First-principles data

crystal; space group; case; method; remark; result
PtS4Ti; P2/m; -; HSEsol; -; theoretical minimum direct band gap 1.125 eV
beta-AlCo; -; -; PW91; -; density of states within about 0.2 eV of the Fermi energy 0.400 states/eV per atom
AsGaPTl; I-4m2; -; PBEsol+D3; doubtful: it includes the strain energy of another functional's geometry; energy difference ΔE with respect to the Pmm2 ordered configuration 1.219 meV/atom
MoVS3Te; Pmn21; -; MACE-MPA-0 (machine-learned potential); doubtful: it includes the strain energy of another functional's geometry; enthalpy of formation -0.66 eV atom⁻¹
HfO6SnZn2; P2_1/c; +1.5% isotropic strain within the (010) plane; DFT (PBEsol); -; mean atomic volume 11.3 Å³ per atom
Hf3NbO8; Amm2; -; DFT (PBE); -; mean atomic volume 11.3 Å³ per atom
Fe3NiP4; Pm; -1.5% axial strain in the [100] direction; optB88-vdW; -; mean atomic volume 11.7 Å³ per atom
ZnSnS2; P-6m2; -; rev-vdW-DF2; -; enthalpy of formation -0.53 eV atom⁻¹